DFT results

[HISS] Sn3S2Se2Te2 (P3m1), same cell size and shape as Pt3S2Se2Te2: density of states within about 0.2 eV of the Fermi level = 0.105 states/eV per atom
[r2SCAN meta-GGA] MgIr2Sn2 (P-3m1): resistivity at 300 K = 14.2 μΩ cm
[WC] TiTa2Si2 (P4/mbm): density of states within about 0.2 eV of the Fermi level = 0.291 states/eV per atom
[r2SCAN meta-GGA] Ta2MoW3 (Cmmm): formation energy = -0.06 eV per atom